DFT-r2SCAN predicts that Ag1 Ca1 La1 Zn1 (space group F-43m, No. 216) has a states at the Fermi level per eV per atom of its element (Ca 3d) of 0.36, a states at the Fermi level per eV per atom of its element (La 5d) of 1.16, a states at the Fermi level per eV per atom of its element (La 4f) of 0.12, a states at the Fermi level per eV per atom of its element (Ag 4d) of 0.053 and a states at the Fermi level per eV per atom of its element (Zn 3d) of 0.007.
DFT-r2SCAN predicts that SrNi2Cu4 (space group I4/mmm) has a mean Bader charge (Sr) of 1.27 e, a mean Bader charge (Ni) of -0.21 e and a mean Bader charge (Cu) of -0.21 e.
DFT-r2SCAN gives Zr4NiIr (space group I422) an elastic constant (C11) of 183 GPa, an elastic constant (C12) of 154 GPa, an elastic constant (C13) of 91.1 GPa, an elastic constant (C33) of 173 GPa, an elastic constant (C44) of 25.3 GPa and an elastic constant (C66) of 23.3 GPa.
DFT-HSE06 predicts that K2 Mo1 O8 P1 Yb1 (space group Ibca, No. 73) has a theoretical least direct gap of 4.78 eV.
r2SCAN+rVV10 gives Cd1 Lu1 Rb1 Te3 (space group Cmcm, No. 63) an electrons per atom (filled shells, Rb 4p) of 6.0, a band centre from the valence band top (filled shells, Rb 4p) of -11.32 eV, an electrons per atom (filled shells, Lu 5d) of 1.9, an electrons per atom (filled shells, Lu 4f) of 14, a band centre from the valence band top (filled shells, Lu 4f) of -5.21 eV and an electrons per atom (filled shells, Cd 4d) of 10.
r2SCAN+rVV10 shifted to the HSE06 gap gives C8H10Li4O13 (space group C222_1, No. 20) a refractive index at long wavelengths of 1.56, an electronic permittivity of 2.45, a refractive index at 589 nm of 1.58, a birefringence at long wavelengths of 0.100, a birefringence at 589 nm of 0.103 and a Abbe number of 62.
DFT-r2SCAN gives Ba3 Bi1 Ge2 (space group Pmc2_1, No. 26) a mean Bader basin volume (Ba) of 32.1 Å³, a mean Bader basin volume (Ge) of 34.5 Å³ and a mean Bader basin volume (Bi) of 61.0 Å³.
DFT-r2SCAN predicts that Ag1 Ba2 Pt3 Zn4 (space group P-4m2, No. 115) has a volume of 21.2 Å³ per atom.